Task: estimate the r2SCAN meta-GGA result for TiV3C4 (space group R-3m).
Answer: net magnetic moment μ 0.00 μB/atom

Q: What does r2SCAN meta-GGA give for Nb₂CoB₂ (space group P4/mbm)?
A: The formation energy from the elements is -0.66 eV per atom.

Task: estimate the r2SCAN meta-GGA result for Y₆CrGe (space group P4̄).
Answer: max. atomic moment 4.09 Bohr magnetons, net magnetization 0.00 T, magnitude of the spin polarisation P at the Fermi energy 0.00 % and lowest energy among non-FM spin configurations, referenced to FM -44 meV per magnetic atom

Q: What does r2SCAN+rVV10 give for an InSe(100) slab (space group P4₂/m)?
A: The E_surf is 0.32 J/m2.

Task: estimate the r2SCAN meta-GGA result for AuInHfO₅ (space group C2/c).
Answer: V/N 14.1 A^3/atom

Q: What does r2SCAN meta-GGA give for LiMnBi (space group P4/nmm)?
A: The theoretical density is 6.70 g cm⁻³, the energy above the lowest-energy combination of other phases is -49 meV atom⁻¹ and the cohesion energy is 2.71 eV per atom.

Task: estimate the r2SCAN meta-GGA result for Sc₂NbO₅ (space group Pnnm) (spin polarization neglected).
Answer: V/N 13.0 A^3/atom

Q: What does r2SCAN meta-GGA give for W2CrCu3 (space group P1)?
A: The formation energy from the elements is 0.09 eV per atom.